- reaction AlH(N(CH3)2)2* → Al(N(CH3)2)2* + H* on Al/Sc-terminated Al3Sc(111): rev-vdW-DF2 (remark: this method puts whole depositions too far uphill) reaction energy E_rxn, non-interacting separate adsorbates -0.11 eV
- surface step Ta(CH3)3Cl2* + SiI3* → Ta(CH3)3Cl* + SiClI3* on the silicon-terminated (10-12) face of TaSi2: rev-vdW-DF2 (remark: this method puts whole depositions too far uphill) reaction energy E_rxn, non-interacting separate adsorbates 1.28 eV
- SiH2F* → SiHF* + H* on the Si-terminated tetragonal WSi2(112) surface: r2SCAN+rVV10//rev-vdW-DF2 (remark: not checked against measurements; the surface itself rearranges) reaction energy E_rxn, non-interacting separate adsorbates -0.51 eV
- reaction AlH2(Me-amd)* → AlH(Me-amd)* + H* on Al/Ni-terminated NiAl(110), Me-amd: N,N'-dimethylacetamidinate: optB88-vdW//rev-vdW-DF2 (remark: this method puts whole depositions too far uphill) reaction energy E_rxn, non-interacting separate adsorbates -0.15 eV